{"formula": "NbV2WSi8", "sg": "Pmmm", "xc": "DFT (PBE)", "formation energy [eV/atom]": -0.41}
{"formula": "RhCo", "sg": "P3m1", "case": "P3m1 order with 12% unlike pairs", "xc": "MACE-MPA-0 (machine-learned potential)", "formation energy [eV/atom]": 0.07}
{"formula": "TaNbS2Te2", "sg": "P-6m2", "xc": "PBE+D3(BJ)", "formation energy [eV/atom]": -0.74}
{"formula": "Mg2GeZnO4", "sg": "P4mm", "xc": "SevenNet-l3i5 (machine-learned potential)", "formation energy [eV/atom]": -1.82}